## orthorhombic TiCaO3 (Amm2)
AM05 results
formation enthalpy: -3.31 eV/atom
observed: TiCaO3 (monoclinic): formation enthalpy = -1662 kJ/mol

## HfSiC2 (R3m)
PET-MAD-S 1.6 (machine-learned potential) results
formation enthalpy: -0.13 eV/atom

## rhombohedral Al2Se2Te (R3m)
PBE+D3(BJ) results
formation enthalpy: -0.60 eV/atom

## tetragonal ZnPdW6 (P4/mmm)
PET-OMAD-S (machine-learned potential) results
formation enthalpy: 0.24 eV/atom

## spinel Rh2MgO4 (Fd-3m)
LDA results
remark: doubtful: it includes the strain energy of another functional's geometry
formation enthalpy: -1.51 eV/atom

## NaTaN2 (R-3m)
PBEsol results
remark: doubtful: it includes the strain energy of another functional's geometry
formation enthalpy: -0.96 eV/atom

## Ba3Ru2O7 (I4/mmm)
MACE-MPA-0 (machine-learned potential) results
formation enthalpy: -2.03 eV/atom

## TaNbN2 (P-6m2)
LDA results
remark: doubtful: it includes the strain energy of another functional's geometry
formation enthalpy: -1.61 eV/atom

## rhombohedral Hg4As (R-3m)
PBE results
formation enthalpy: 0.21 eV/atom

## monoclinic ordered In0.25Ga0.75Sb (Pm)
r2SCAN results
remark: doubtful: it includes the strain energy of another functional's geometry
formation enthalpy: -0.21 eV/atom

## orthorhombic VTi2NbSi4 (Pmmm)
BLYP results
remark: doubtful: it includes the strain energy of another functional's geometry
formation enthalpy: -0.18 eV/atom

## orthorhombic ordered RuGe0.5Si0.5 (Pmn21)
r2SCAN results
remark: doubtful: it includes the strain energy of another functional's geometry
formation enthalpy: -0.39 eV/atom

## In2AlN2Sb (P3m1)
PBEsol results
formation enthalpy: -0.19 eV/atom

## Cu3Au-type InPt3
LAK results
formation enthalpy: -0.44 eV/atom

## tetragonal Cu2HfSrSb4 (P4mm)
PET-MAD-S 1.6 (machine-learned potential) results
formation enthalpy: -0.43 eV/atom

## cubic SnPdTh (F-43m)
MACE-MPA-0 (machine-learned potential) results
formation enthalpy: -0.90 eV/atom